First-principles data

r2SCAN+rVV10 run on CoAgCu2 in Pmm2, +1.6% uniaxial strain along [001] finished: net spin moment = 0.42 μB/atom
PBE run on Al4TeSe2S, isolated sheet, ε_biax = +3% in plane (remark: doubtful) finished: electron affinity = 3.99 eV